1. hexagonal SiC (4H, P6₃mc) containing 3.8×10²⁰ B atoms/cm³ in place of 0.781% of the Si atoms, periodic supercell, dopant charge state q = 0, h site next to 4 C, undoped r2SCAN cell parameters, site point group 3m, SOC not included: DFT (r2SCAN) (remark: not checked against measurements; another form is close in energy, and other methods may prefer it) number of free holes contributed by each dopant atom 1
2. InP:Be (F-43m, N_Be = 6.1×10²⁰ cm⁻³, 3.12% of In sites), periodic doping, neutral charge state, lattice vectors held at pristine r2SCAN+rVV10 values, SOC off: LAK on r²SCAN geometries (remark: not checked against measurements) number of free holes contributed by each dopant atom 1
3. 2H-stacked MoS2 (P63/mmc) in which tantalum substitutes for 2% of the molybdenum atoms (impurity density 3.7×10²⁰ cm⁻³), bulk layered compound, periodic impurities in the neutral charge state, lattice vectors from r2SCAN+rVV10 before doping, SOC off: LAK on r²SCAN+rVV10 geometries (remark: not checked against measurements) number of free holes contributed by each dopant atom 1
4. SiGe:Ga (F-43m, N_Ga = 3.7×10²⁰ cm⁻³, 1.56% of Si sites), ordered alloy, neutral dopants in a periodic supercell, undoped r2SCAN lattice parameters, without SOC: DFT (r2SCAN) (remark: not checked against measurements) number of free holes contributed by each dopant atom 1
5. 2H-stacked WS2 (P63/mmc) in which niobium substitutes for 2% of the tungsten atoms (impurity density 3.7×10²⁰ cm⁻³), bulk layered compound, periodic impurities in the neutral charge state, lattice vectors from r2SCAN+rVV10 before doping, SOC off: LAK on r²SCAN+rVV10 geometries (remark: not checked against measurements) number of free holes contributed by each dopant atom 1
6. InAs (F-43m) with Mg on 6.25% of the In sites (1.1×10²¹ cm⁻³), periodic array of neutral dopants, at the undoped r2SCAN+rVV10 lattice, no spin-orbit coupling: DFT (r2SCAN) (remark: not checked against measurements) number of free holes contributed by each dopant atom 1
7. As-doped 2H-MoS2 (P63/mmc, 6.25% of S sites substituted, 2.3×10²¹ cm⁻³), bulk layered compound, periodic impurities in the neutral charge state, lattice vectors from r2SCAN+rVV10 before doping, SOC off: r²SCAN on r²SCAN+rVV10 geometries (remark: not checked against measurements) number of free holes contributed by each dopant atom 1
8. Si3Ge (P-4m2) with B on 6.25% of the Ge sites (7.5×10²⁰ cm⁻³), ordered alloy, periodic array of neutral dopants, at the undoped r2SCAN lattice, no spin-orbit coupling: HSE06 on r²SCAN geometries (remark: not checked against measurements) number of free holes contributed by each dopant atom 1, calculated band gap Eg of the undoped host 0.908 eV
9. 2H-stacked WSe2 (P63/mmc) in which arsenic substitutes for 1.56% of the selenium atoms (impurity density 5.0×10²⁰ cm⁻³), bulk layered compound, periodic impurities in the neutral charge state, lattice vectors from r2SCAN+rVV10 before doping, SOC off: LAK on r²SCAN+rVV10 geometries (remark: not checked against measurements) number of free holes contributed by each dopant atom 1
10. 4H-SiC (P63mc) doped with boron to 3.0×10²¹ cm⁻³ (6.25% of the silicon sites), periodic supercell, dopant charge state q = 0, h site next to 4 C, undoped r2SCAN cell parameters, site point group 3m, SOC not included: LAK on r²SCAN geometries (remark: not checked against measurements; another form is close in energy, and other methods may prefer it) number of free holes contributed by each dopant atom 1
11. Si3Ge (P-4m2) with B on 2.08% of the Si sites (7.5×10²⁰ cm⁻³), ordered alloy, periodic array of neutral dopants, site beside 4 Si, at the undoped r2SCAN lattice, site symmetry -42m, no spin-orbit coupling: TASK on r²SCAN geometries (remark: not checked against measurements; another form is close in energy, and other methods may prefer it) number of free holes contributed by each dopant atom 1
12. InP (F-43m) with Cd on 1.56% of the In sites (3.1×10²⁰ cm⁻³), periodic array of neutral dopants, at the undoped r2SCAN+rVV10 lattice, no spin-orbit coupling: DFT (r2SCAN) (remark: not checked against measurements) number of free holes contributed by each dopant atom 1